First-principles data

- ScInN2 (P-3m1), -1.2% uniaxial strain along [0001]: GGA-PBE cell parameter a 3.276 angstrom, c-axis lattice parameter 15.74 angstrom, D$_{calc}$ 6.396 g cm⁻³, ⟨d$_{NN}$⟩ 2.292 angstrom, shortest bond length from N to its first coordination sphere 2.255 angstrom, longest center-to-vertex distance in the N coordination polyhedron 2.333 angstrom
- monoclinic Ni$_{2}$Cu$_{3}$ (C2/m): GGA-PBE cell parameter a 7.966 angstrom, unit-cell parameter b 3.595 angstrom, c-axis lattice parameter 5.642 angstrom, D$_{calc}$ 8.892 g cm⁻³, ⟨d$_{NN}$⟩ 2.518 angstrom, angle between the a and c axes of the conventional cell 134.6 degrees
- orthorhombic GaAl$_{3}$As$_{4}$ (Amm2), -1.2% equibiaxial strain in (100): GGA-PBEsol cell parameter a 4.049 angstrom, unit-cell parameter b 7.934 angstrom, c-axis lattice parameter 11.21 angstrom, D$_{calc}$ 4.155 g cm⁻³, ⟨d$_{NN}$⟩ 2.438 angstrom, shortest bond length from As to its first coordination sphere 2.436 angstrom
- orthorhombic CuBiH$_{4}$ (Cmmm), external pressure of 2 GPa: PBE+D3(BJ) cell parameter a 6.129 angstrom, unit-cell parameter b 6.760 angstrom, c-axis lattice parameter 3.063 angstrom, D$_{calc}$ 7.238 g cm⁻³, ⟨d$_{NN}$⟩ 1.759 angstrom, shortest bond length from H to its first coordination sphere 1.611 angstrom
- monoclinic Sn$_{2}$Ge$_{3}$Se$_{5}$ (C2/m), -1% equibiaxial strain in (001): GGA-PBEsol cell parameter a 13.32 angstrom, unit-cell parameter b 3.993 angstrom, c-axis lattice parameter 9.952 angstrom, D$_{calc}$ 6.131 g cm⁻³, ⟨d$_{NN}$⟩ 2.790 angstrom, shortest bond length from Sn to its first coordination sphere 2.862 angstrom
- rhombohedral TiZrO$_{4}$ (R$\bar{3}$m), external pressure of 5 GPa: r²SCAN cell parameter a 3.510 angstrom, c-axis lattice parameter 33.57 angstrom, D$_{calc}$ 5.649 g cm⁻³, ⟨d$_{NN}$⟩ 2.069 angstrom, shortest bond length from O to its first coordination sphere 1.959 angstrom, longest center-to-vertex distance in the O coordination polyhedron 2.534 angstrom; vs lab value: TiZrO4 (orthorhombic, Pbcn) at ambient pressure: density 5.06 g/cm³
- tetragonal HfTiO$_{4}$ (P4/nbm), P4/nbm starting geometry: GGA-PBEsol cell parameter a 5.042 angstrom, c-axis lattice parameter 4.858 angstrom, D$_{calc}$ 7.807 g cm⁻³, ⟨d$_{NN}$⟩ 1.915 angstrom, minimum distance from Ti to any other atom 1.862 angstrom; vs lab value: HfTiO4 (Pbcn): density 7.21 g/cm³
- cubic NaLaSn$_{2}$O$_{6}$ (Fm$\bar{3}$m), external pressure of 10 GPa: r²SCAN cell parameter a 7.920 angstrom, D$_{calc}$ 6.623 g cm⁻³, ⟨d$_{NN}$⟩ 2.144 angstrom, shortest bond length from Sn to its first coordination sphere 1.980 angstrom, longest center-to-vertex distance in the Sn coordination polyhedron 1.980 angstrom, relative change in volume ΔV/V$_{0}$ -4.930 %